Crystal & Case & Method & Shortest Co-Te distance [angstrom] \\
\hline
single Co atom on free-standing monolayer 1H-MoTe$_2$ with one Te of the top layer substituted by O & at its deepest site & r2SCAN+rVV10 & 2.52 \\